At the r2SCAN+rVV10 level, NbS3 (P21/m) shows a N_4d(E_F) of Nb in states/(eV·Nb atom) of 0.53 and a N_3p(E_F) of S in states/(eV·S atom) of 0.18.